First-principles data

When the (100) surface plane of lanthanum titanium aluminum germanide LaTiAlGe$_2$ (I$\bar{4}$m2, no. 119) (4.1 Å thick) is calculated with r2SCAN, the average distance from each atom to its closest neighbor is 2.646 Å, the slab thickness between the outermost nuclei is 3.931 Å and the minimum nearest-neighbour distance is 2.513 Å.
We ran r2SCAN on the Hf-Ti-Pd compound HfTiPd$_4$ (Cmmm, no. 65) and found that its density of states N(E) averaged over approximately E$_F$ ± 0.4 eV is 0.576 states/eV per atom and its TiPd$_2$–HfPd$_2$ mixing energy (I4/mmm endmembers as reference) is 9.853 meV/atom.
When the (110) surface plane of Ti-Nb compound TiNb (P4/mmm, no. 123) (7.2 Å thick) is calculated with vdW-DF-cx (remark: doubtful: it includes the strain energy of another functional's geometry), the specific surface energy is 2.33 J/m².
When Se substituting for I in NaH4O2I (P-1) (1 in 6) is calculated with PBEsol, the substitution energy is 2.41 eV.
When an antimony-for-germanium substitution (site 3 of 3) in Ge$_3$Bi$_2$Te$_6$ (P1, no. 1) (1 of 9 replaced) is calculated with HSE06 (remark: doubtful), the density of states N(E) averaged over approximately E$_F$ ± 0.4 eV is 0.354 states/eV per atom.
When a tungsten-for-molybdenum substitution in TiMoS$_2$Te$_2$ (P$\bar{6}$m2, no. 187) (1 of 4 replaced) is calculated with LDA, the density of states N(E) averaged over approximately E$_F$ ± 0.4 eV is 0.566 states/eV per atom, the net spin magnetisation per cell is 0.000 μ_B and the maximum atom-resolved spin moment is 0.000 μ_B.
When the (11-20) surface of Zr4CN3 (P-3m1) (8.0 Å film) is calculated with r2SCAN+D3(BJ)-ATM, the workfunction is 3.62 eV.
We ran r2SCAN+SOC on a neutral calcium interstitial in calcium indium oxide Ca$_6$InO$_8$ (Fm$\bar{3}$m, no. 225) (relative to the pure elements, supercell of 30 atoms) (remark: doubtful: it includes the strain energy of another functional's geometry) and found that its defect formation enthalpy ΔH$_f$ is -8.73 eV.
We ran PBEsol on an iron-for-ruthenium substitution (site 4 of 4) in Ru-Ir compound Ru$_7$Ir$_3$ (P$\bar{6}$m2, no. 187) (4.76% Fe substitution) (remark: doubtful) and found that its net spin magnetisation per cell is 1.082 μ_B.
We ran PET-MAD-S 1.6 (machine-learned potential) on the Pd-Ag-Sn compound Pd$_2$AgSn (Fm$\bar{3}$m, no. 225) and found that its ΔH$_f$ is -0.38 eV/atom.
We ran r2SCAN on the (10$\bar{1}$0) surface plane of epsilon-TaN (P$\bar{6}$2m, no. 189) (12.0 Å thick) and found that its specific surface energy is 2.94 J/m².
When a cadmium-for-silver substitution in Ag-Cu compound AgCu$_2$ (P$\bar{3}$m1, no. 164) (1 of 9 replaced) is calculated with PET-MAD-S 1.6 (machine-learned potential), the substitution energy is -0.02 eV.